Computed values

* Zr3Mo3Si2 (space group #155), Zn dopant on a Si site (ZnSi), biaxially strained by -2% in the (0001) plane ({111} in cubic notation), 25% replaced by zinc: DFT (PBE) density of states within about 0.4 eV of the Fermi energy 0.968 states/eV per atom
* In2Ga4As3P3 (space group #8): SevenNet-l3i5 (machine-learned potential) B_0 60 GPa
* Sc5AlN6 (space group #12), (100) surface plane, 6.7 Å thick: DFT (LDA) electron affinity (EA) 3.33 eV
* AuPt, slab model of the (110) surface, thickness ≈ 8 Å, Al substituted for the outermost Au: DFT (PBEsol) density of states within about 0.2 eV of the Fermi energy 0.427 states/eV per atom
* CuPt-ordered Ga2PAs (space group #160): HSE06@PBE theoretical lowest direct band-gap energy E_dir 1.829 eV [experimental value: GaP0.5As0.5 (alloy, F-43m): smallest direct gap = 2.04 eV (polycrystal, 1e+17 carriers per cm³, 300 K, electroreflectance)]
* LuGaB4 (space group #65): DFT (r2SCAN) (remark: doubtful) density of states within about 0.4 eV of the Fermi energy 0.112 states/eV per atom
* In3GaAl2As6 (space group #156), neutral Ga-on-As antisite defect (GaAs) (site 2 of 6), 36-atom host supercell, chemical potentials taken from the elemental phases: PBEsol+D3(BJ) (remark: doubtful: it includes the strain energy of another functional's geometry) E_form 1.92 eV
* Ga5P2N2As (space group #8): DFT (PBE) avg. distance from P to its 4 NNs 2.358 Å, avg. distance from N to its 4 NNs 2.054 Å
* TiNbO4 (space group P-421m): DFT (PBE) (remark: doubtful) density of states within about 0.4 eV of the Fermi energy 0.517 states/eV per atom, degree of spin polarisation around E_F 26.48 %
* CdBe3SSe3 (space group R3m), neutral Cd-on-S antisite, 32-atom cell, from the pure elements: DFT (PBEsol) E_form 4.86 eV
* GeSi2N4 (space group #11), vanadium dopant on a Si site (site 1 of 2), 1-in-8 replacement: RPBE total magnetization of the cell 0.999 μ_B, highest spin magnetic moment among all atomic sites 0.908 μ_B
* NiAs-type NiBi, (11-20) surface plane, 8.2 Å thick: WC density of states within about 0.4 eV of the Fermi energy 0.672 states/eV per atom
* Si2N2O (space group Cmc21), (010) surface, 11.0 Å film: HSEsol electron affinity (EA) 3.01 eV
* SnPbSi4C5Ge (space group #8): PET-OMat-S (machine-learned potential) transverse elastic wave velocity in the polycrystal 4.135 km s⁻¹, θ_D^el 564.1 K
* KLaSiCO6 (space group #31): DFT (PBEsol) avg. distance from Si to its 3 NNs 1.576 Å
* Ni2B (space group #140), (101) surface plane, 8.1 Å thick: PBE+rVV10L density of states within about 0.2 eV of the Fermi energy 0.636 states/eV per atom
* Ni2In3 (space group #164), neutral vacancy on the In sublattice (VIn) (11-fold site), 30 atoms/cell: DFT (LDA) density of states within about 0.4 eV of the Fermi energy 0.400 states/eV per atom
* Sn3SSe5 (space group #146), nanosheet, 1-layer slab: PBE+rVV10L (remark: doubtful) electron affinity (EA) 5.26 eV
* brucite H2MgO2 (space group P-3m1), sheet, 4 layers: r2SCAN+rVV10 electron affinity (EA) 0.61 eV
* In2Al5GaAs8 (space group #44): SCAN (remark: doubtful: it includes the strain energy of another functional's geometry) InGa3As4–InAl3As4 mixing energy (Amm2 endmembers as reference) 0.893 meV/atom
* In3GaAl2N6 (space group #156), neutral vacancy on the N sublattice (VN) (site 2 of 6), 36 atoms/cell: DFT (PBEsol) (remark: doubtful) total magnetization of the cell 0.125 μ_B, highest spin magnetic moment among all atomic sites 0.007 μ_B
* SnPb2CdZnSe5 (space group #8): AM05 (remark: doubtful: it includes the strain energy of another functional's geometry) formation energy -0.47 eV atom⁻¹
* Sn3GeO8 (space group #71), Sb dopant on a Sn site (SbSn) (site 2 of 2), 1-in-6 replacement: revPBE+D3(BJ) (remark: doubtful: it includes the strain energy of another functional's geometry) substitution energy E_sub 1.50 eV
* TaNbW2S2O6 (space group #8): DFT (PBEsol) density of states within about 0.4 eV of the Fermi energy 0.377 states/eV per atom